Calculated properties

Compound  Space group  Method  Result
orthorhombic PuLiCs₂I₅  Cmc2₁, no. 36  r2SCAN+U  atomic volume 46.6 Å³ per atom
AgAuZn2  Cm  r2SCAN  4d-projected electron count per Ag site in the occupied bands 9.9; band center ε_4d − E_F of occupied Ag states -5.35 eV; 5d-projected electron count per Au site in the occupied bands 9.8; band center ε_5d − E_F of occupied Au states -5.04 eV; 3d-projected electron count per Zn site in the occupied bands 10; band center ε_3d − E_F of occupied Zn states -7.84 eV
tetragonal Al₈Cr₄Dy  I4/mmm, no. 139  r2SCAN  enthalpy of formation -0.31 eV atom⁻¹
Pb2UO2(PO4)2  P-1  r2SCAN  elastic stiffness C44 14.8 GPa; elastic stiffness C55 30.1 GPa; elastic stiffness C66 17.4 GPa; elastic stiffness C14 -2.9 GPa; elastic stiffness C15 -2.9 GPa; elastic stiffness C16 -4.6 GPa
orthorhombic Cu₂SF  Imma, no. 74  r2SCAN  ρλ product along the least favorable axis 56.0 ×10⁻¹⁶ Ω m²
tetragonal AgCu₇  P4/mmm, no. 123  r2SCAN  compression modulus 151 GPa
TlMo6O17  P-3m1  r2SCAN+U  N(E_F) including spin-orbit coupling 0.04 per eV per atom
monoclinic ZnRhMn  Cm, no. 8  r2SCAN  shear modulus of elasticity 65.7 GPa; Young's modulus of elasticity 172 GPa; Poisson coefficient 0.31; density 8.98 g cm⁻³; incompressibility K 149 GPa; universal anisotropy index A^U 1.6
beta-Na₃PS₄  -  r2SCAN  electron effective mass m* 0.63 mₑ
orthorhombic ThLiRbO₃  Cmcm, no. 63  r2SCAN  ΔE(VB1–VB2) 0.18 eV
orthorhombic USCl₉  P2₁2₁2₁, no. 19  r2SCAN+rVV10  Cl 3p-band center vs. VBM (occupied states) -2.64 eV
BaIn2Ga  Amm2  r2SCAN  imaginary part of the interband dielectric function at 3 eV 12; imaginary part of the interband dielectric function at 5 eV 3.7
monoclinic Ga₂Pd₆Mn  C2/m, no. 12  r2SCAN  elastic stiffness C44 42.2 GPa; elastic stiffness C55 28.6 GPa; elastic stiffness C66 65.1 GPa; elastic stiffness C15 24.9 GPa; elastic stiffness C25 -0.7 GPa; elastic stiffness C35 -28.6 GPa
C14 Ru₂Y  -  r2SCAN  incompressibility K 176 GPa
orthorhombic PtIr₃V₂  Cmmm, no. 65  r2SCAN  V-projected spin moment magnitude from a calculation with spin-orbit coupling 0.83 Bohr magnetons; total spin moment (SOC included) 1.44 μB per formula unit
AcZnTaO5  C2/c  r2SCAN  average Zn Bader charge 1.31 e; average Ac Bader charge 2.35 e; average Ta Bader charge 3.03 e; average O Bader charge -1.34 e